r2SCAN meta-GGA run on O vacancy with 2 H added, near the interface between amorphous SiO2 and the amorphous InGaZnO4 beneath it (model 2), 6.6 Å into the amorphous InGaZnO4 from interface 1 (remark: one site in one model; a nearby site is lower; a lower state of another sort isn't counted; a lower structure may be missing; the passivant doesn't stay bonded at the defect; includes a wider rearrangement of the stack; an unsure charge correction; not checked against measurements) finished: passivation reaction energy referenced to H2 molecules, with the Fermi level at mid-gap of amorphous InGaZnO4 (negative = exothermic) = -5.65 eV
HISS run on substitutional tin (Sn_Ga) with additional hydrogen near the a-Al2O3/a-InGaZnO4 heterointerface, 2.5 Å into the amorphous InGaZnO4 from interface 1 (remark: one site in one model; includes a wider rearrangement of the stack; not checked against measurements) finished: passivation reaction energy referenced to H2 molecules, with the Fermi level at mid-gap of amorphous InGaZnO4 (negative = exothermic) = -2.16 eV